Simulation summary

1. sulfur diffusion along the Si²⁺-O-Si³⁺ bridge (site 12, bond angle 135°) in model A of the SiO2/Si(111) interface: HSE06 (CP2K, on a learned potential's structure) total-energy change for the migration step 0.231 eV, migration barrier 0.927 eV
2. S hopping along O-Si⁴⁺-CH2(for O) in amorphous SiO2 with an oxygen vacancy (around 128: Si-O-Si 166° and 131°): HSE06 total-energy change for the migration step -1.97 eV, migration barrier 1.96 eV
3. O–Si(IV)–O hop of copper in the +1 charge state around site 63 in model B of amorphous SiO2 (∠Si–O–Si = 130° and 136°): PET-MAD (a learned potential) total-energy change for the migration step -1.82 eV, migration barrier 0 eV
4. Be diffusion via the O-Ge-O path around site 1 in a-SiO2 model A (Ge on a Si⁴⁺ site, Si-O-Si bond angles of 119° and 138°): PET-MAD (a learned potential) total-energy change for the migration step 2.37 eV, migration barrier 2.61 eV